Calculated properties

monoclinic ZrO$_{2}$, $\mathrm{Y_{Zr}}$-$\mathrm{H_{i}}$ complex, charge +1, spin 1/2, about C1 symmetry, nucleus: O with 2 Zr at 2.03 to 2.10 Å and 1 Y at 2.16 Å, 2.74 Å from the atom with the most spin by r2SCAN on HSE06 geometries (remark: a lower, rearranged state exists; the sign means little, as η is near 1) → quadrupole coupling eQVzz/h of ¹⁷O 1.24 MHz